formula, symmetry, theory, result
CdIn2GeN4, Pmn21, "the study of doping limits (r²SCAN, against HSE06's band edges)", p-type pinning level E_pin − E_VBM 2.21 eV; depth of the n-type pinning level below the bottom of the conduction band -1.68 eV
Sn₃SrO₇, P1̄, "the study of doping limits (r²SCAN, against HSE06's band edges)", p-type pinning level E_pin − E_VBM 1.64 eV; depth of the n-type pinning level below the bottom of the conduction band -1.38 eV
Al₁₀Zn₄CaTe₂₀, I4̄, "the study of doping limits (r²SCAN, against HSE06's band edges)", "p-type pinning level E_pin − E_VBM 1.56 eV; depth of the n-type pinning level below the bottom of the conduction band 1.01 eV; min(n-type doping limit below CBM, p-type doping limit above VBM) 1.01 eV"
Rb2Ti2O5, C2/m, "the study of doping limits (r²SCAN, against HSE06's band edges)", p-type pinning level E_pin − E_VBM 1.07 eV; depth of the n-type pinning level below the bottom of the conduction band -0.06 eV
Hf₂CN₄, P3̄m1, "the study of doping limits (r²SCAN, against HSE06's band edges)", "p-type pinning level E_pin − E_VBM 0.69 eV; depth of the n-type pinning level below the bottom of the conduction band 0.56 eV; max(n-type doping limit below CBM, p-type doping limit above VBM) 0.69 eV"
Li6Ga5N7, R3m, "the study of doping limits (r²SCAN, against HSE06's band edges)", "p-type pinning level E_pin − E_VBM 0.80 eV; depth of the n-type pinning level below the bottom of the conduction band 0.45 eV; min(n-type doping limit below CBM, p-type doping limit above VBM) 0.45 eV"
Ca2PbSnTe4, R-3m, "the study of doping limits (r²SCAN+rVV10, against HSE06's band edges)", p-type pinning level E_pin − E_VBM -0.48 eV; depth of the n-type pinning level below the bottom of the conduction band 1.11 eV
Zn₂RaAs₂, I4/mmm, "the study of doping limits (r²SCAN+rVV10, against HSE06's band edges)", p-type pinning level E_pin − E_VBM -0.87 eV; depth of the n-type pinning level below the bottom of the conduction band -0.41 eV
Al₅LiSb₄Te₂, C2, "the study of doping limits (r²SCAN+rVV10, against HSE06's band edges)", "p-type pinning level E_pin − E_VBM 0.63 eV; depth of the n-type pinning level below the bottom of the conduction band 0.53 eV; min(n-type doping limit below CBM, p-type doping limit above VBM) 0.53 eV"
BiSbTeS2, Pnma, "the study of doping limits (r²SCAN+rVV10, against HSE06's band edges)", p-type pinning level E_pin − E_VBM 0.39 eV; depth of the n-type pinning level below the bottom of the conduction band 0.19 eV
AlGa₂N₃, I4̄m2, "the study of doping limits (r²SCAN, against HSE06's band edges)", p-type pinning level E_pin − E_VBM 0.29 eV; depth of the n-type pinning level below the bottom of the conduction band -1.01 eV
Li3Ga3N4, I-42m, "the study of doping limits (r²SCAN, against HSE06's band edges)", "p-type pinning level E_pin − E_VBM 2.15 eV; depth of the n-type pinning level below the bottom of the conduction band 1.54 eV; min(n-type doping limit below CBM, p-type doping limit above VBM) 1.54 eV"
Zr₂CsN₃, I4/mmm, "the study of doping limits (r²SCAN, against HSE06's band edges)", p-type pinning level E_pin − E_VBM 0.50 eV; depth of the n-type pinning level below the bottom of the conduction band -0.67 eV
ZnAl2Te4, I-4, "the study of doping limits (r²SCAN+rVV10, against HSE06's band edges)", "p-type pinning level E_pin − E_VBM 0.49 eV; depth of the n-type pinning level below the bottom of the conduction band 0.58 eV; min(n-type doping limit below CBM, p-type doping limit above VBM) 0.49 eV"
BiSbO₄, P2/c, "the study of doping limits (r²SCAN, against HSE06's band edges)", p-type pinning level E_pin − E_VBM 0.75 eV; depth of the n-type pinning level below the bottom of the conduction band 0.54 eV
In2TeO6, P321, "the study of doping limits (r²SCAN+rVV10, against HSE06's band edges)", p-type pinning level E_pin − E_VBM 1.47 eV; depth of the n-type pinning level below the bottom of the conduction band -1.34 eV